Calculated properties

Crystal	Symmetry	Case	Functional	Result
face-centered cubic cobalt	-	antimony on a lattice site, 1/27 substitution	MS-B86bl	density of states within about 0.4 eV of the Fermi energy 0.732 states/eV per atom; degree of spin polarisation around E$_{F}$ -57.57 %; net spin magnetic moment per cell 44.65 μ_B; largest atomic spin magnetic moment 1.814 μ_B
PbPoMnO$_{6}$	P312	neutral interstitial oxygen, 27 atoms/cell	r²SCAN	net spin magnetic moment per cell 11 μ_B; largest atomic spin magnetic moment 2.726 μ_B
NaMg$_{2}$InSe$_{4}$ (100) surface	I$\bar{4}$2m	15.6 Å thick layer	GGA-PBEsol	E$_{vac}$ − E$_{CBM}$ 4.34 eV
Ca$_{2}$BiAs	P4/mmm	lead substitutional on bismuth, 1/8 substitution	r2SCAN+SOC	density of states within about 0.4 eV of the Fermi energy 0.451 states/eV per atom
Sn2HfF8	C2/m	-	rVV10	minimum optical phonon frequency ω$_{min}$ at the Γ point (imaginary modes negative) 60.95 cm-1
Sr$_{2}$ScO$_{3}$Cl	P4/nmm	neutral chlorine vacancy, 28 atoms/cell	r²SCAN	net spin magnetic moment per cell 1.001 μ_B; largest atomic spin magnetic moment 0.041 μ_B
Co$_{3}$Zn (110) surface	P4/mmm	3.6 Å thick layer	GGA-PBEsol	density of states within about 0.2 eV of the Fermi energy 1.276 states/eV per atom; largest atomic spin magnetic moment 1.759 μ_B
Ni$_{2}$Zn$_{2}$Ge	-	(10$\bar{1}$0)-oriented film, roughly 14 angstroms thick, using the ordered phase's crystallographic axes, outermost nickel atoms replaced by cobalt	HSE	calculated band gap 0.00 eV
Ag$_{2}$SnBiTe$_{4}$	P2/m	neutral tin vacancy, 32 atoms/cell	GGA-PBEsol	density of states within about 0.4 eV of the Fermi energy 0.442 states/eV per atom
TaVWSi6	Fmm2	(110) surface, 7.9 Å film	r²SCAN	work function Φ 4.80 eV
In2BiO2	Fmmm	-	r²SCAN	density 8.173 g cm⁻³; average nearest-neighbor distance 2.439 Å; mean separation ⟨d⟩ between indium and its 4 closest neighbors 2.172 Å
Mo$_{3}$RuCo$_{2}$Si$_{3}$ (11$\bar{2}$0) surface	P3m1	7.9 Å thick layer	r2SCAN+rVV10	density of states within about 0.2 eV of the Fermi energy 0.535 states/eV per atom